Simulation summary

| formula | symmetry | case | experiment | theory | remark | result |
|---|---|---|---|---|---|---|
| ordered GaP0.5Sb0.5 | R3m, No. 160 | under biaxial strain of -3% in the (0001) plane | - | LDA | - | average volume per atom 23 A^3/atom |
| HfZr4Ti3Si8 | Pm | +1.5% biaxial strain in the (001) plane | - | PBE | - | average volume per atom 17 A^3/atom |
| cubic barium dichloride | - | - | BaCl2 (Pnma): bulk modulus 47.2 GPa | PBE | - | bulk modulus K 29 GPa |
| PbGeC2 | P-4m2, No. 115 | -1% [110] uniaxial strain | - | PBE | - | average volume per atom 15 A^3/atom |
| In2Ga2P3Sb | Cmm2, No. 35 | ordered, space group Ima2 | - | PBEsol | - | formation energy from the elements -0.2 eV/atom |
| GeSi4 | C2/m | - | - | PBE | - | calculated direct gap Eg,dir 0.897 eV |
| Al4HfZrC5 | R3m, No. 160 | under biaxial strain of -3% in the (0001) plane | - | PET-MAD-S 1.6 (machine-learned potential) | - | strain energy Es 32.77 meV/atom; average in-plane stress (tensile positive) -15.55 GPa |
| PtAu | P-6m2, No. 187 | - | - | PBEsol | - | electronic DOS in a window of about ±0.2 eV centered on the Fermi energy 0.537 states/eV per atom; average Fermi velocity 6.547 10⁵ m/s; G_VRH 58.83 GPa; Young's modulus E in the Hill approximation 162.7 GPa; energy relative to the CuPt-type phase 24.56 meV/atom; Poisson's ratio (Voigt–Reuss–Hill average) 0.383 |
| ScGd | Pm-3m, No. 221 | - | - | LDA | not the ground state | average volume per atom 25 A^3/atom |
| magnesium metasilicate (MgSiO3) | C2/m, No. 12 | +0.75% [010] uniaxial strain | unstrained MgSiO3 (enstatite, Pbca): band gap 8.8 eV (300 K, normal-incidence specular reflectance) | PBE | - | calculated E_gap 4.4 eV |
| PdAu2Ag2Sb | P-4m2 | +1.5% shear strain between [110] and [001] | - | CHGNet 0.3.0 (machine-learned potential) | - | strain energy Es 0.158 meV/atom; τ_shear 0.165 GPa |
| ordered Si0.5Sn0.5 | P63mc, No. 186 | - | - | LDA | - | bulk modulus K 66 GPa |
| HfTiRu2O8 | P2/m, No. 10 | - | - | PET-MAD-S 1.6 (machine-learned potential) | - | bulk modulus K 218 GPa |
| ordered Ta0.25Nb0.75Co2 | R3m, No. 160 | under biaxial strain of -1.5% in the (0001) plane | - | PBEsol | - | unit cell dimension a 4.628 Å; c-axis length 23.27 Å; calculated density 10.75 g cm⁻³; mean nearest-neighbour distance 2.450 Å; shortest Nb nearest-neighbour distance 2.711 Å; maximum distance from Nb to its first-shell neighbors 2.891 Å |
| CrBiMoSb3 | Pm, No. 6 | +2.4% [100] uniaxial strain | - | PW91 | - | calculated E_gap 0.0 eV |
| La2Y2Lu2O9 | P3m1, No. 156 | - | - | mBJ | doubtful | hole eff. mass (directional harmonic avg.) 6.872 m₀ |
| RuSi2 | Fm-3m, No. 225 | at the lattice parameters of NiSi2 | - | AM05 | - | electronic DOS in a window of about ±0.2 eV centered on the Fermi energy 0.616 states/eV per atom; average Fermi velocity 6.288 10⁵ m/s |
| hafnium nitride iodide (HfNI) | - | sheet, biaxial strain ε∥ = +1% | - | optB88-vdW | - | calculated E_gap 1.1 eV |
| Hf2TiN2O | I4/mmm, No. 139 | - | - | PBEsol | - | average volume per atom 11 A^3/atom |
| ZrSiC2 | P3m1, No. 156 | - | - | LDA | doubtful | relative permittivity εr (electronic contribution, averaged over directions) 13.46; direction-averaged n(0) 3.668 |
| dicalcium germanate (Ca2GeO4) | P63mc, No. 186 | - | - | MACE-MPA-0 (machine-learned potential) | - | formation energy from the elements -2.4 eV/atom |
| ScAl2As3 | P-6m2, No. 187 | - | - | PET-OMAD-S (machine-learned potential) | - | average volume per atom 19 A^3/atom |
| Fe8Co7Pd | P4/mmm, No. 123 | - | - | EAM (force field) | - | lowest zone-centre optic mode frequency (negative when imaginary) 53.93 cm⁻¹ |
| InB3N3Sb | Pmm2, No. 25 | at p = 2 GPa | - | PBE+D3(BJ) | - | average volume per atom 17 A^3/atom |
| BaSrZr2O6 | R3m, No. 160 | under biaxial strain of +1.5% in the (0001) plane | - | PBEsol | - | electron band mass 0.58 m₀ |
| SrTaO2Se | P4/mmm, No. 123 | - | - | LDA | without LO-TO splitting | ω_max(Γ) 511 cm⁻¹ |
| MgZn2SeTe2 | P3m1, No. 156 | - | - | revPBE+D3 | - | formation energy from the elements -0.6 eV/atom |
| Ge2Ga2Se5 | P-3m1, No. 164 | at p = 4 GPa | - | LDA | - | average volume per atom 20 A^3/atom |
| 1T-tantalum(IV) selenide | P-3m1, No. 164 | under biaxial strain of -4.5% in the (0001) plane | unstrained TaSe2 (1T, P-3m1): a = 3.477, c = 6.272 Å, density 8.569 g/cm³ | PBE+D3(BJ) | - | unit cell dimension a 3.284 Å; c-axis length 6.302 Å; calculated density 9.563 g cm⁻³; mean nearest-neighbour distance 2.573 Å; shortest Ta nearest-neighbour distance 2.573 Å; maximum distance from Ta to its first-shell neighbors 2.573 Å |
| Ho2FeTcO6 | I4/m, No. 87 | - | - | PBE+U | - | formation energy from the elements -2.7 eV/atom |
| 2H-tungsten(IV) selenide | - | under biaxial strain of +0.5% in the (0001) plane | - | LDA | - | electron band mass 0.44 m₀ |
| TaGe | F-43m | - | - | PET-MAD-S 1.6 (machine-learned potential) | doubtful: the cell is unstable against strain in DFT | elastic modulus C11 82.92 GPa; elastic modulus C12 93.50 GPa; elastic modulus C44 -21.45 GPa |